DFT results

Within DFT (PBEsol), the Co impurity on the (111) surface of platinum (Pt) in Fm-3m, cubic (vicinal (332) face without reconstruction, 12.8 Å terraces separated by close-packed B ledges (triangular microfacets), one Co solute per 8.3 Å of ledge, replacing an outermost-layer Pt atom at the centre of the terrace) is found to have a local magnetic moment on Co of 2.1 μ_B.